Computed values

HISS run on 3C-silicon carbide, Mo on the Si site (Mo(Si)), total magnetic moment 0 μB for q = +2 and 1 μB for q = +1 (remark: from an extrapolated curve; such barriers missed their lab check, and real ones can be far lower) finished: height of the crossing point above the initial-state minimum in the configuration coordinate diagram, electron capture at q = +2 = 1.99 eV
HSE06 hybrid DFT run on monoclinic zirconium dioxide, Ir on the Zr site (Ir(Zr)), total magnetic moment 2 μB for q = +1 and 1 μB for q = 0 (remark: the spin is unsure; the host also self-traps holes; such barriers missed their lab check, and real ones can be far lower) finished: Marcus barrier for hole capture in charge state 0 = 0.24 eV
DD-PBE0 on HSE06 geometries run on monoclinic hafnia, Y-Cu pair (Y(Hf)–Cuᵢ), charge -1, spin 1/2, about C1 symmetry, nucleus: Y with 7 O at 2.17 to 2.33 Å, part of the defect, 3.39 Å from the atom with the most spin (remark: hardly checked against measurements for such a metal; this charge is never the stable one; the isotropic part lacks core polarization) finished: A_iso(⁸⁹Y) = -0.06 MHz, axial component b of the ⁸⁹Y hyperfine tensor (where A∥ = a + 2b) = -0.06 MHz
r2SCAN ΔSCF on r2SCAN+rVV10 geometries run on adsorbate-free Mo(110), O atom (bonded to S, and to 2 Mo of the surface; one of 2 alike) of intact adsorbed SO2, surface coverage 0.89 nm⁻² (remark: at best metastable, as a reacted form is lower) finished: O 1s BE (vs. E_F, one-point calibration to experiment) = 530.99 eV
harmonic transition-state theory on r2SCAN+rVV10//rev-vdW-DF2 run on Cl-transfer step from adsorbed SiCl₄ to the Rh(100) surface, SiCl₄* → SiCl₃* + Cl* (remark: the same calculation in rev-vdW-DF2 missed its lab check on barriers; the saddle is mainly another motion than the bond's breaking; further bonds break past the saddle) finished: log10 of the forward rate constant in s⁻¹ at 200 °C = 11.7, log10 of the forward rate constant in s⁻¹ at 300 °C = 11.8, log10 of the forward rate constant in s⁻¹ at 400 °C = 11.9, log10 of the reverse rate coefficient in s⁻¹ per surface site at 300 °C, for unit coverages of the reacting species = -9.8, common logarithm of the reaction probability per molecule striking the surface from the gas at 300 °C = 0.0
r2SCAN+rVV10 run on ferroelectric Pca2_1 Hf₀.₅Zr₀.₅O₂(111) film sandwiched between Ru(0001) electrodes under short-circuit conditions, 6 cation planes thick, ordered alloy, hcp Ru strained to fit the film, abrupt single-domain model, polarization counted from cubic fluorite, with Al in place of the metal of the electrode's first plane at its top interface, polarized away from the top interface, planes counted from the interface that the polarization points away from (remark: not checked against measurements) finished: avg. cation Bader charge, cation plane no. 1 = 2.53 e, avg. cation Bader charge, cation plane no. 2 = 2.67 e, avg. cation Bader charge, cation plane no. 3 = 2.67 e, avg. cation Bader charge, cation plane no. 4 = 2.67 e, avg. cation Bader charge, cation plane no. 5 = 2.67 e, avg. cation Bader charge, cation plane no. 6 = 2.50 e
LAK on r2SCAN geometries run on AlN:P (P63mc, [P] = 1.3×10²¹ cm⁻³, 2.78% of N sites), without spin-orbit coupling, periodic arrangement of neutral dopant atoms, undoped bulk r2SCAN cell dimensions (remark: not checked against measurements; the valence band edge is ill-defined) finished: computed centroid of the P p-derived gap state above the VBM = 0.49 eV, computed minimum energy of the P p in-gap band above the VBM = 0.15 eV, computed top of the phosphorus p in-gap level with respect to the valence-band top = 0.73 eV, degree of filling of the phosphorus p level in the forbidden gap = 100 %, P p gap level, fraction on P = 36 %
RPBE//r2SCAN+rVV10 run on Si0.5Ge0.5(100), with OH on each dimer's Si and H on its Ge, on alternate sides of the row, etch step (*Ge)2(*GeH)Si(OH) + HCl(g) → (*Ge)(*GeH)SiCl(OH) + *GeH (HCl breaking the Si-Ge back bond), at the Si that starts bonded to O at 1.66, Ge at 2.38, Ge at 2.39 and Ge at 2.46 Å, whose 2.39 Å bond breaks, 1.22 nm² cell (remark: not checked against measurements; one random arrangement of the alloy) finished: binding energy of the reactant to the surface (negative if bound) = -0.15 eV, product energy relative to the separated reactants = 0.10 eV
HSE06 on r2SCAN geometries run on amorphous In-Ga-Zn-O (In:Ga:Zn = 1:1:4), O atom (bonded to 1 In and 2 Zn; 3.32 Å from the defect) at an O vacancy holding one H (charge -1; as H on metal; the missing O was bonded to 1 In and 2 Zn; nearest metals Zn at 1.6 Å, Zn at 1.8 Å, In at 1.8 Å, In at 2.8 Å and Zn at 2.8 Å) (remark: such values missed their lab check; a learned potential made the glass; metals trap two of the electrons, and in HSE06 such forms are almost never as stable as charge +1; the sign means little, as η is near 1) finished: ¹⁷O QCC (C_Q) = -4.01 MHz
r2SCAN meta-GGA run on C-on-Si substitutional center near the interface of SiO₂ with the polar basal planes of 4H-SiC, 0.9 Å into the amorphous SiO2 from interface 2, the C face, (000-1), of 4H-SiC against SiO2, at a site bonded to 1 C + 3 O, Fermi level at the VBM of 4H-SiC, against graphite and Si (remark: one site in one model; not checked against measurements) finished: defect formation energy E_f for q = 0 = 5.19 eV, defect formation energy E_f for q = -1 = 9.67 eV, defect formation energy E_f for q = -2 = 13.09 eV
ωB97M-V/SMD//B3LYP-D4 run on transition state in the aqueous oxidation of the Si-H bond of Si(GeH3)3-H (a cluster model of SiGe) by H2O2 with HF, 3 further explicit waters, etchant at 1 mol/L, its parts already together, one-step oxidation; at this point: Si-O forms, H-O forms, Si-H breaks, O-O breaks and 4 H transfers finished: Si-H Wiberg bond order (bond to the leaving group) = 0.72, IAO charge on the central Si atom = 0.43 e, charge of the departing H atom in the intrinsic atomic orbital basis = -0.10 e, Si-O Wiberg bond order (forming bond) = 0.39
transition-state theory on HSE06-D3(BJ)//r2SCAN+rVV10 with a ωB97M-V cluster correction run on a-SiO₂ at a surface coverage of 4.1 OH/nm², reaction (O)2SiH(NMe2)* + H2O → (O)2SiH(OH)* + HNMe2 (co-reactant's ligand exchange; following O-H* + SiH(NMe2)3 → O-SiH(NMe2)2* + HNMe2 and then O-H* + O-SiH(NMe2)2* → (O)2SiH(NMe2)* + HNMe2; the grafted Si is bonded to two O of the surface), A_cell = 1.45 nm² (remark: r2SCAN+rVV10 missed its lab check on barriers; one patch of a glass that a learned potential made) finished: log10 of the pseudo-first-order rate constant (s⁻¹) for reaction of a free site with the gas at 1 Torr and 100 °C = -2.5, log10 of the pseudo-first-order rate constant (s⁻¹) for reaction of a free site with the gas at 1 Torr and 200 °C = -1.7, log10 of the pseudo-first-order rate constant (s⁻¹) for reaction of a free site with the gas at 1 Torr and 300 °C = -1.2, log10 of the pseudo-first-order rate constant (s⁻¹) for reaction of a free site with the gas at 1 Torr and 400 °C = -0.8, log10 surface reaction rate constant (s⁻¹, from the adsorbed state, 100 °C) = 2.2, log10 surface reaction rate constant (s⁻¹, from the adsorbed state, 200 °C) = 4.3
rev-vdW-DF2 run on reaction Ni(CH2CHCH2)(Cp)* → Ni(cyclo[CCHCHCHCH])(CH2CHCH2)* + H* on Si-terminated NiSi2(111) precovered with 15.6 Ni per nm², slab cell with a surface area of 1.15 nm² finished: transition-state C–H bond length for the bond being broken = 2.11 Å, absolute value of the transition-state imaginary frequency, frozen slab = 132 cm-1, total net Bader charge of the adsorbed species in the TS geometry = -0.76 e, ZPE correction to E_a,fwd = -0.14 eV
r2SCAN on HSE06 geometries run on β-gallium(III) oxide, Li-Zn pair (Li(Ga)–Zn(Ga)), charge 0, spin 1/2, on the Ga site with 4 O at a mean 1.84 Å and the Ga site with 4 O at a mean 1.84 Å, about C1 symmetry, nucleus: O with 2 Ga at 1.87 to 1.98 Å and 1 Li at 1.93 Å, with the most spin (remark: in a test radical the isotropic part was over 25% off the all-electron value) finished: ¹⁷O isotropic hyperfine coupling constant = -106 MHz, ¹⁷O anisotropic hfi parameter (A∥ − a)/2 = -95.1 MHz
r2SCAN meta-GGA run on In₂O₃ in the amorphous state, In atom (neighbours O at 2.09, 2.13, 2.15, 2.28, 2.31 and 2.35 Å; nearest metal In at 3.16 Å; 2.55 Å from the defect) at interstitial H (charge +1; as a hydroxyl; nearest metals In at 2.6 Å, In at 2.6 Å, In at 2.6 Å, In at 2.7 Å and In at 2.8 Å) (remark: not checked against measurements; a learned potential made the glass; without the cell's charged background, about 0.2 eV higher per unit of positive charge; with the core hole its sign may differ) finished: initial-state In 1s core-level shift (CLS) from the mean In binding energy in the defect-free film = 0.62 eV, initial-state ΔBE(In 1s) vs. the same atom without the defect = 0.39 eV
r2SCAN+rVV10 run on NiAl(001)/PbTiO₃(001)/NiAl(001) capacitor (P4mm film, Ni-terminated electrodes) under short-circuit boundary conditions, 16 cation planes, TiO₂/PbO terminated (bottom/top), CsCl-type NiAl electrodes strained to the film, abrupt monodomain model, P pointing toward the top interface, planes counted from the interface P points away from (remark: not checked against measurements) finished: DOS at the Fermi level in cation layer 7 = 1e-06 per eV per cation, DOS at the Fermi level in cation layer 8 = 1.3e-07 per eV per cation, DOS at the Fermi level in cation layer 9 = 2e-06 per eV per cation, DOS at the Fermi level in cation layer 10 = 1.8e-06 per eV per cation, DOS at the Fermi level in cation layer 11 = 4.1e-05 per eV per cation, DOS at the Fermi level in cation layer 12 = 7e-05 per eV per cation
rev-vdW-DF2 run on reaction Hf(N(CH3)2)CpN* + H* → HfCpN* + HN(CH3)2* on Hf/N-terminated HfN(100) (remark: this method puts whole depositions too far uphill) finished: ΔE_rxn (species adsorbed separately) = 1.40 eV
rev-vdW-DF2 run on Al(CH3)2Cl adsorbed on Al-terminated Al3Ta(110) precovered with 8.6 CH3O per nm², 1.4 nm² cell (remark: an adsorbed state may be short-lived; the layer has a lower arrangement that the search missed) finished: longest Al–C bond in the adsorbed species = 1.96 Å, length of the Al–Cl bond in the adsorbed state = 2.15 Å
r2SCAN meta-GGA run on wurtzite AlN (P63mc), Mg on Al's site next to Zr on Al's site, in its lowest form at each charge (remark: not checked against measurements) finished: Ω_rel at q = 0 = 12.8 Å3, biaxial strain coefficient of the formation energy, (001) plane, tensile strain positive, charge state q = 0 = -350 meV/%, strain sensitivity of the defect formation energy under [100] uniaxial tensile stress, signed minimum over orientations (q = 0) = -134 meV/%, strain sensitivity of the defect formation energy under [100] uniaxial tensile stress, signed maximum over orientations (q = 0) = -120 meV/%
HSE06 ΔSCF on r2SCAN+rVV10 geometries run on bare Si(111), with adatoms and rest atoms (2×2), C atom (bonded to H and 2 C; C-C 1.36 to 1.49 Å) of intact adsorbed aniline, coverage 0.65 per nm² (remark: not checked against measurements; the real surface's full reconstruction is left out) finished: core-level C 1s binding-energy shift (relative to C bonded to H and 2 C in gaseous aniline, 1.39 and 1.40 Å from its heavy neighbours) = -1.58 eV
HSE06 on r2SCAN geometries run on indium zinc oxide (amorphous, 2 In per 1 Zn), O atom (bonded to 4 In; 3.53 Å from the defect) (the lower in coupling of 2 such) at interstitial H (charge +1; as a hydroxyl; nearest metals In at 2.6 Å, In at 2.7 Å, In at 2.8 Å, In at 2.9 Å and In at 3.0 Å) (remark: such values missed their lab check; a learned potential made the glass) finished: ¹⁷O QCC (C_Q) = 1.26 MHz
r2SCAN meta-GGA run on polar Pca2₁ phase of Hf₀.₅Zr₀.₅O₂ with 12.5 cat.% Ho and compensating vacancies on 3.12% of O sites, relaxed lattice parameters and positions (zero stress), one Hf₁₄Zr₁₄Ho₄O₆₂ SQS, no configurational averaging (remark: not checked against measurements) finished: lattice parameter a = 5.274 Å, lattice constant b = 5.090 Å, lattice parameter c = 5.139 Å
r2SCAN + harmonic transition-state theory run on oxygen vacancy near the a-La₂O₃/a-SiO₂ interface, 5.9 Å into the amorphous SiO2 from interface 1, total charge +1, reaction: Si-H-Si → Si-Si + H on a nearby anion (remark: one path at one site in one model; the products have a lower arrangement; only H's modes are counted; no tunnelling; not checked against measurements) finished: ratio of reverse rate constants for H and D, k_r(H)/k_r(D), at 125 °C = 4.4, ratio of reverse rate constants for H and D, k_r(H)/k_r(D), at 400 °C = 2.6
ωB97M-V/SMD//B3LYP-D4 run on H₃PO₄-induced splitting of Si(OH)F₂-OSiH₃ (SiO₂ model cluster) at its Si–O bond under aqueous conditions, no added explicit water, 1 mol L⁻¹ etchant, associative reaction path (remark: this method missed its lab check) finished: electronic energy of the post-reaction complex with respect to the separated reactants = -16.7 kJ mol⁻¹
DFT (PBEsol) run on Hf₀.₅Zr₀.₅O₂ (polar orthorhombic, No. 29) doped with Ba and W on 3.12% and 3.12% of the cation sites respectively, zero stress, one Hf₁₅Zr₁₅BaWO₆₄ SQS supercell, coherent switching path through the t-phase (remark: not checked against measurements; the tetragonal structure is no minimum here, so the path may pass by others) finished: activation barrier for ferroelectric switching = 45.6 meV per formula unit, energy difference between the reversed and initial states at fixed dopant positions = -9.1 meV per formula unit, P_sp (half the switching charge along c) = 52.7 μC/cm²
HSE06-D3//r2SCAN+rVV10 run on Mo(CO)₆ on unpassivated hexagonal La₂O₃(0001), molecular adsorption, coverage 0.83 nm⁻² (remark: not checked against measurements; a bond of the surface opens) finished: E_ads (negative for stable adsorption) = -1.36 eV
collision-limit rate theory on ωB97M-V//ωB97X-D3(BJ) run on gas-phase reaction ScCl₂I + HI → ScClI₂ + HCl (remark: this method missed its lab check on rates; no saddle was found, and the real rate may be far lower) finished: log10 of an upper bound on the fraction of collisions that lead to reaction at 100 °C in the high-pressure limit = -2.0, log10 of an upper bound on the fraction of collisions that lead to reaction at 200 °C in the high-pressure limit = -1.6, log10 of an upper bound on the fraction of collisions that lead to reaction at 300 °C in the high-pressure limit = -1.3, log10 of an upper bound on the fraction of collisions that lead to reaction at 400 °C in the high-pressure limit = -1.2
r2SCAN+rVV10 on rev-vdW-DF2 geometries run on bare Ru(0001) substrate, ordered monolayer of the thiol C6HF5S (R-SH → RS* + ½ H2, R = pentafluorophenyl) (remark: not checked against measurements; a small difference, which magnifies errors; at one density or more, a ring has leant over, and binds through its carbons) finished: reaction energy per additional molecule as coverage goes from 2.65 to 3.17 nm⁻² (negative if favourable) = -2.1 eV, reaction energy per additional molecule as coverage goes from 3.17 to 3.97 nm⁻² (negative if favourable) = -1.6 eV
r2SCAN on HSE06 geometries run on anatase (titania), Mn on the Ti site (Mn(Ti)), charge +1, spin 2, about Cs symmetry, nucleus: O with 1 Mn at 1.88 Å and 2 Ti at 1.95 Å, 1.88 Å from the atom with the most spin (remark: a lower, rearranged state exists; a state with opposed spins is lower; the ground state is unsure) finished: ¹⁷O quadrupolar coupling constant C_Q = 2.80 MHz, N↑ − N↓ in the atom's Voronoi cell = 0.020 electrons
r2SCAN with semicore states run on amorphous In-Ga oxide (In:Ga = 2:1), O atom (bonded to 2 In and 2 Ga at 1.90 to 2.22 Å), defect-free, quenched sample 8 (remark: such values missed their lab check; a learned potential made the glass) finished: ¹⁷O QCC (C_Q) = 2.50 MHz
RPBE//r2SCAN+rVV10 run on TiN(111), with a full layer of NH in the places of the next N, reaction N-TiCl3* + N2H4 → N-TiCl2(NHNH2)* + HCl (co-reactant's ligand exchange; following N-H* + TiCl4 → N-TiCl3* + HCl; the grafted Ti is bonded to one N and two NH of the surface), in-plane supercell area 0.93 nm² (remark: r2SCAN+rVV10 missed its lab check on barriers) finished: activation barrier relative to the adsorbed state = 1.43 eV, relative energy of the transition state (zero = separated reactants) = 1.07 eV, E_rev‡, largest minimum-to-saddle rise = 0.10 eV, ΔE‡_overall, largest rise from any state to a subsequent one, desorption step included = 1.43 eV
DFT (PBEsol) run on diffusion of the pair of substitutional Al and a vacancy on Co sites along the Σ11 (113)[1-10] symmetric tilt grain boundary in fluorite CoSi2 (remark: not checked against measurements; the defect's lowest form includes an antisite, and might come apart; a path might leave an antisite behind; may depend on the cell's width; a lower path may exist) finished: migration barrier along [11̄0] = 3.47 eV, migration barrier along [332̄] = 3.47 eV, migration barrier along the easiest direction, referenced to bulk = 0.87 eV, migration barrier in the easiest direction minus the bulk's, plus the segregation energy = -0.92 eV